Calculated properties

Task: estimate the r2SCAN meta-GGA result for Mg$_{6}$PdIn$_{5}$ intermetallic (Cmmm).
Answer: average partial charge on magnesium by Bader partitioning 1.48 e, average partial charge on palladium by Bader partitioning -1.97 e and average partial charge on indium by Bader partitioning -1.38 e

Q: What does r²SCAN+U give for the rubidium silver plutonium chloride Rb$_{3}$Ag$_{2}$PuCl$_{9}$ (C2/m)?
A: The average partial charge on rubidium by Bader partitioning is 0.89 e, the average partial charge on silver by Bader partitioning is 0.69 e, the average partial charge on plutonium by Bader partitioning is 2.18 e and the average partial charge on chlorine by Bader partitioning is -0.69 e.

Q: What does r2SCAN meta-GGA give for Ni5Pt2Cu (I4/mmm)?
A: The average partial charge on nickel by Bader partitioning is 0.15 e, the average partial charge on platinum by Bader partitioning is -0.40 e and the average partial charge on copper by Bader partitioning is 0.03 e.

Q: What does r2SCAN meta-GGA give for the potassium thallium palladium fluoride KTl$_{2}$PdF$_{6}$ (P2$_{1}$/c)?
A: The average partial charge on potassium by Bader partitioning is 0.89 e, the average partial charge on thallium by Bader partitioning is 0.88 e, the average partial charge on palladium by Bader partitioning is 1.59 e and the average partial charge on fluorine by Bader partitioning is -0.71 e.

Q: What does r2SCAN meta-GGA give for La$_{3}$Zn$_{2}$Al$_{4}$ intermetallic (C2/m)?
A: The average partial charge on lanthanum by Bader partitioning is 1.32 e, the average partial charge on zinc by Bader partitioning is -1.08 e and the average partial charge on aluminum by Bader partitioning is -0.45 e.

Q: What does r²SCAN+rVV10 give for the lead sulfide PbS (P6$_{3}$/mmc)?
A: The average partial charge on lead by Bader partitioning is 1.04 e and the average partial charge on sulfur by Bader partitioning is -1.04 e.

Task: estimate the r2SCAN meta-GGA result for Y$_{2}$Pd$_{3}$Au$_{3}$ intermetallic (R32).
Answer: average partial charge on yttrium by Bader partitioning 1.81 e, average partial charge on palladium by Bader partitioning -0.51 e and average partial charge on gold by Bader partitioning -0.69 e

Q: What does r2SCAN meta-GGA give for Sr$_{2}$PtAu$_{3}$Zn$_{4}$ intermetallic (P$\bar{4}$m2)?
A: The average partial charge on strontium by Bader partitioning is 1.46 e, the average partial charge on platinum by Bader partitioning is -1.04 e, the average partial charge on gold by Bader partitioning is -1.03 e and the average partial charge on zinc by Bader partitioning is 0.31 e.

Q: What does r2SCAN meta-GGA give for YGa$_{6}$Al$_{5}$ intermetallic (Cmmm)?
A: The average partial charge on yttrium by Bader partitioning is 1.47 e, the average partial charge on gallium by Bader partitioning is -0.58 e and the average partial charge on aluminum by Bader partitioning is 0.40 e.

Task: estimate the r2SCAN meta-GGA result for the magnesium palladium arsenide MgPd$_{7}$As$_{2}$ (I4/mmm).
Answer: average partial charge on magnesium by Bader partitioning 1.62 e, average partial charge on palladium by Bader partitioning -0.28 e and average partial charge on arsenic by Bader partitioning 0.17 e

Q: What does r2SCAN meta-GGA give for Pd4PtAu3 (I4/mmm)?
A: The average partial charge on palladium by Bader partitioning is 0.10 e, the average partial charge on platinum by Bader partitioning is -0.14 e and the average partial charge on gold by Bader partitioning is -0.08 e.

Task: estimate the r2SCAN meta-GGA result for the strontium copper rhodium oxide Sr$_{3}$CuRhO$_{6}$ (C2/c).
Answer: average partial charge on strontium by Bader partitioning 1.59 e, average partial charge on copper by Bader partitioning 1.06 e, average partial charge on rhodium by Bader partitioning 1.50 e and average partial charge on oxygen by Bader partitioning -1.22 e

Q: What does r2SCAN meta-GGA give for the barium tin oxide Ba$_{4}$Sn$_{3}$O$_{10}$ (I4/mmm)?
A: The average partial charge on barium by Bader partitioning is 1.57 e, the average partial charge on tin by Bader partitioning is 2.56 e and the average partial charge on oxygen by Bader partitioning is -1.40 e.

Task: estimate the r²SCAN+U result for the lanthanum titanium oxide LaTi$_{3}$O$_{7}$ (P2$_{1}$/m).
Answer: average partial charge on lanthanum by Bader partitioning 2.22 e, average partial charge on titanium by Bader partitioning 2.27 e and average partial charge on oxygen by Bader partitioning -1.29 e

Q: What does r²SCAN+rVV10 give for the yttrium bismuth antimonide Y$_{4}$Bi$_{2}$Sb (I$\bar{4}$2d)?
A: The average partial charge on yttrium by Bader partitioning is 1.45 e, the average partial charge on bismuth by Bader partitioning is -1.89 e and the average partial charge on antimony by Bader partitioning is -2.02 e.

Q: What does r2SCAN meta-GGA give for BaNi2Sb2 (P21/m)?
A: The average partial charge on barium by Bader partitioning is 1.23 e, the average partial charge on nickel by Bader partitioning is -0.27 e and the average partial charge on antimony by Bader partitioning is -0.34 e.